Calculated properties

## K2GeCl6 (I4/m), neutral H_i, 36-atom cell
DFT (r2SCAN) results
remark: doubtful: the result may have an error that comes from the set-up or the analysis
calculated widest band gap in the vicinity of the Fermi level: 2.152 eV

## YWO4 (Cmmm), (010) slab, 13.8 Å film
DFT-PBEsol results
DOS near EF (about ±0.2 eV): 0.519 states/eV per atom

## InGaS3 (Cmc21), sheet, 2 layers
HSE06+D3(BJ) results
electron affinity (EA): 4.4 eV

## CuCo2Sn2 (Pmma), Al substituting for Sn (6-fold site), 25% Al
DFT-PBEsol results
unit-cell edge length a: 5.123 angstrom
unit-cell edge length b: 3.981 angstrom
c-axis length: 7.013 angstrom
average distance from the dopant site to its 6 nearest neighbors: 2.480 angstrom
per-atom volume change ΔV/V0: -3.770 %

## CoNi3Cu2 (P4mm)
r2SCAN+rVV10 results
magnetic moment: 0.6 Bohr magnetons per atom

## Nb3S4 (P6_3/m), Cu_Nb, 1 in 12
DFT-PBEsol results
substitutional energy: 2.5 eV

## Hf4SnGe (P4/mcc), neutral H_i, 24-atom cell
TM results
DOS near EF (about ±0.4 eV): 0.426 states/eV per atom

## In2Ga2PAs3 (Fmm2), neutral As_P, 32-atom cell
hybrid DFT (HSE06) results
calculated widest band gap in the vicinity of the Fermi level: 0.858 eV
calculated HOMO-LUMO energy gap ΔEHL: 0.858 eV